Calculated properties

* NiPd₅Se₈ (F-43m): r2SCAN meta-GGA compression modulus 98 GPa
* ScPd₂Au (Pmmn): r2SCAN meta-GGA single-crystal elastic constant C44 50.5 GPa, single-crystal elastic constant C55 32.6 GPa, single-crystal elastic constant C66 38.6 GPa
* Mg2Ru2As (P4/mbm): r2SCAN meta-GGA absorption cross section per particle volume (C_abs/V) for a small sphere immersed in water, 400 to 700 nm 16 μm²/μm³, absorption cross section per particle volume (C_abs/V) for a small sphere immersed in water, 700 to 1350 nm 3.4 μm²/μm³
* Rb₂Hg₂ThI₆ (C2/m): r2SCAN+rVV10 main component Vzz of the EFG tensor at Rb 1.81 ×10²¹ V/m², rubidium electric field gradient (EFG) asymmetry parameter 0.26, absolute value of eQV_zz/h at the rubidium nucleus 5.84 MHz, max. NQR freq. (Rb) 2.95 MHz, main component Vzz of the EFG tensor at Th 2.92 ×10²¹ V/m², thorium electric field gradient (EFG) asymmetry parameter 0.38
* Sr₂AlGe₂ (C2/m): r2SCAN meta-GGA (remark: metallic, and in good metals electrons carry most of the heat) bulk/shear modulus ratio 1.63, speed of longitudinal sound waves 4.17 km/s, transverse acoustic velocity 2.43 km/s, average sound velocity 2.69 km/s, Debye temperature θD 267 K, minimum lattice thermal conductivity 0.56 W/(m·K)
* BaMg₂(AsO₄)₂ (R-3): r2SCAN meta-GGA hole effective mass mh* in the (001) plane 3.2 mₑ, c-axis hole mass mh,c 3.1 mₑ
* rubidium hexafluoroarsenate (R-3m): r2SCAN meta-GGA minimum arsenic–fluorine bond distance d_min 1.74 Å, minimum rubidium–fluorine bond distance d_min 3.09 Å
* CsPd₂Cl₈ (P2/m): r2SCAN+rVV10 optical dielectric constant (real part, 633 nm) 4.2, optical dielectric constant (imaginary part, 633 nm) 4.3
* CuSn(SO₄)₂ (P-1): r2SCAN meta-GGA minimum sulfur–oxygen bond distance d_min 1.47 Å, minimum copper–oxygen bond distance d_min 1.97 Å, minimum tin–oxygen bond distance d_min 2.71 Å
* α-AuSe (C2/m): r2SCAN+rVV10 mean Bader atomic volume of gold 23.5 Å3, mean Bader atomic volume of selenium 23.5 Å3
* Na3SbO4 (P2/c): HSE06 hybrid DFT calculated direct band gap 4.15 eV, calculated fundamental gap including spin–orbit effects 4.16 eV, calculated direct band gap with SOC 4.16 eV
* C14H14AgN5O3 (P2/c): r2SCAN+rVV10 effective mass of electrons in the layer plane 3.6 mₑ, DOS effective mass md* of the conduction band 6.6 mₑ, effective density of states in the conduction band at 300 K 4.2e+20 per cm³, energy offset of the second conduction band from the first 0.00 eV, effective mass of holes 7.7 mₑ, hole mass mh along the layers 5.4 mₑ
* Sc3PdSe (Cmcm): r2SCAN meta-GGA unscreened Drude plasma frequency ħω_p 2.52 eV, unscreened plasma energy (minimum over polarisation directions) 1.79 eV, energy of the lowest plasmon mode 12.19 eV, plasmonic quality factor −ε1/ε2 at 633 nm 0.13, solar absorptance αs (opaque) 51 %, luminous transmittance T_lum for a 10 nm thin film 47 %
* Mg₄RuPtGe₂ (P-6m2): r2SCAN meta-GGA DOS(EF) 0.21 per eV per atom
* La₆RuRhIr₂ (R3): r2SCAN meta-GGA mean interband ε″ (800–2500 nm) 28
* Sr₃Cr(BO₃)₃ (R-3): r2SCAN+U DOS effective mass md* of the conduction band 8.6 mₑ, effective density of states in the conduction band at 300 K 6.4e+20 per cm³, energy distance to the next-lowest conduction band with the same spin orientation 0.00 eV, energy of the opposite-spin conduction band minimum above the CBM 0.90 eV, effective mass of holes 10 mₑ, hole density-of-states effective mass 12 mₑ